## Si adatom on the mixed Ir/Si-terminated IrSi(010) surface (MnP structure), surface reconstruction not considered
r2SCAN + transition-state theory with r2SCAN vibrations results
remark: this method missed its lab check on pure metals' adatoms; the perfect crystal would probably distort at 0 K; this ideal face wouldn't be stable in equilibrium; the crystal distorts easily, so it may depend on the cell; may not be converged with the cell's size
log10 of the mass-transfer surface diffusivity δ_s·D_s in cm^3/s across [100] at 100 °C, stoichiometric composition: -34.0
log10 of the mass-transfer surface diffusivity δ_s·D_s in cm^3/s across [100] at 300 °C, stoichiometric composition: -25.2
log10 of the mass-transfer surface diffusivity δ_s·D_s in cm^3/s across [100] at 400 °C, stoichiometric composition: -22.8

## the Si vacancy on Ni/Si-terminated fluorite NiSi2(331), ideal cut, lowest-energy termination
RPBE + transition-state theory with r2SCAN vibrations results
remark: the same calculation in r2SCAN missed its lab check on pure metals' adatoms; which defect holds an off-stoichiometry is unsure; this ideal face wouldn't be stable in equilibrium
log10 of the surface mass-transport diffusivity δD (cm³/s) at 100 °C along [1̄10], stoichiometric crystal: -31.5
log10 of the surface mass-transport diffusivity δD (cm³/s) at 300 °C along [1̄10], stoichiometric crystal: -23.5
log10 of the surface mass-transport diffusivity δD (cm³/s) at 400 °C along [1̄10], stoichiometric crystal: -21.4

## Ti monovacancy on the mixed Si–Ti termination of C49-phase TiSi₂(001), surface reconstruction not considered
r2SCAN + transition-state theory with r2SCAN vibrations results
remark: this method missed its lab check on pure metals' adatoms; a lower path may exist; a lower form of the defect may exist; may not be converged with the cell's size; uses lower magnetic states in which it wasn't relaxed; this ideal face wouldn't be stable in equilibrium
log10 of the surface mass-transport diffusivity δD (cm³/s) at 100 °C along [100], stoichiometric crystal: -46.6
log10 of the surface mass-transport diffusivity δD (cm³/s) at 300 °C along [100], stoichiometric crystal: -33.0
log10 of the surface mass-transport diffusivity δD (cm³/s) at 400 °C along [100], stoichiometric crystal: -29.2